LAK ΔSCF on r2SCAN geometries run on a-InGaZnO4 cooled at a rate of 3 × 10¹² K/s, O atom (neighbours Zn at 1.97 Å (which has 4 O), Zn at 2.13 Å (5 O), In at 2.18 Å (6 O), In at 2.21 Å (5 O)), defect-free, quenched sample 8 (remark: not checked against measurements; a learned potential made the glass) finished: O 1s core-level binding energy shift relative to the O average in the defect-free film = 0.15 eV